Computed values

With LDA, we obtain for Cu replacing Ni in monoclinic Mg3Ni4P4 (#12) (1 in 12) an electronic DOS in a window of about ±0.4 eV centered on the Fermi energy of 0.416 states/eV per atom. With BEEF-vdW, we obtain for monoclinic Sr2Na4SeS3 (#8) a formation energy per atom of -1.57 eV per atom. Calculations on a sheet of MgGe2I6 (C2/m) (2 layers) with r²SCAN+rVV10 yield an EA of 3.38 eV. With r²SCAN+SOC, we obtain for CdZn4SSe4 (I-4m2) (remark: doubtful: it includes the strain energy of another functional's geometry) a formation energy per atom of -0.84 eV per atom.